Simulation summary

tetragonal GeScSbSe2Te2 [I-4m2, #119] was studied in SevenNet-0 (machine-learned potential), where its mean atomic volume equals 29 Å3/atom.